Q: What does PBE+D3(BJ) give for MgSn2O3 (Cmc2_1)?
A: The ΔHf is -1.67 eV atom⁻¹.

Task: estimate the LAK result for ordered Ta0.5Nb0.5As0.5P0.5 (Cm) (remark: doubtful: it includes the strain energy of another functional's geometry).
Answer: ΔHf -0.79 eV atom⁻¹

Q: What does PW91 give for a sheet of VS2 (P-3m1) (1 layer) (remark: doubtful: it includes the strain energy of another functional's geometry)?
A: The ΔHf is -0.96 eV atom⁻¹.

Q: What does MACE-MPA-0 (machine-learned potential) give for NaCu4S2O2 (P3m1)?
A: The ΔHf is -0.46 eV atom⁻¹.

Task: estimate the r2SCAN result for TiIrO4 (Cmmm).
Answer: ΔHf -2.07 eV atom⁻¹

In the lab, MgO (Fm-3m) shows a formation enthalpy of -601.6 kJ/mol, or -3.118 eV/atom (298 K, microcrystal).
Q: What does LDA give for wurtzite magnesium oxide (remark: doubtful: it includes the strain energy of another functional's geometry)?
A: The ΔHf is -2.91 eV atom⁻¹.

Q: What does BLYP give for PbCdTe2 (R-3m) (remark: doubtful: it includes the strain energy of another functional's geometry)?
A: The ΔHf is -0.33 eV atom⁻¹.

Q: What does PET-MAD-S 1.6+D3(BJ) (machine-learned potential) give for ordered AlP0.4As0.6 (I-4m2)?
A: The ΔHf is -0.64 eV atom⁻¹.

Task: estimate the r2SCAN result for PtCu (C2/m).
Answer: ΔHf -0.14 eV atom⁻¹

Q: What does rev-vdW-DF2 give for ordered Hf0.25Ti0.75Si0.5Ge0.5 (Pm) (remark: doubtful: it includes the strain energy of another functional's geometry)?
A: The ΔHf is -0.67 eV atom⁻¹.

Q: What does r2SCAN+D3(BJ) give for ZrSn3S8 (P2/m)?
A: The ΔHf is -0.87 eV atom⁻¹.

Task: estimate the MACE-MPA-0+D3(BJ) (machine-learned potential) result for a 2D sheet of WSSe (P-3m1) (1 layer thick).
Answer: ΔHf -0.66 eV atom⁻¹